Ru at the Σ9 (221)[1-10] symmetric tilt grain boundary in fcc Rh, one solute atom per 0.87 nm²; DFT (r2SCAN) (remark: this method missed its lab check); lowest segregation energy, referenced to a substitutional site in bulk Rh (negative values favour segregation): -0.05 eV
outward diffusion of nitrogen at the Si/Ti-terminated C54-TiSi2(131) surface, axes a < b < c, the most weakly bound atom of an adsorbed layer of 9.5 N atoms/nm² (7 per cell), with the others left on the surface, from its most stable site up to 2.15 Å deep to that on the surface; r2SCAN+rVV10 on rescaled rev-vdW-DF2 geometries (remark: not checked against measurements; the layer reconstructs the surface, and other reconstructions may be lower; a lower route may have been missed); overall classical barrier height (ZPE excluded): 2.29 eV